{"formula": "magnesium aluminate", "sg": "Fd-3m", "case": "spinel, uniaxial-stress tension along [110]", "xc": "RPBE", "remark": "not checked against measurements; in r2SCAN an instability sets in before the peak", "engineering tensile strain at peak stress [%]": 32.5}
{"formula": "NiGe", "sg": "Pnma", "case": "MnP-type structure, axes b < a < c, in tension along [010], other stresses relaxed", "xc": "r2SCAN meta-GGA", "remark": "not checked against measurements", "engineering tensile strain at peak stress [%]": 11.9}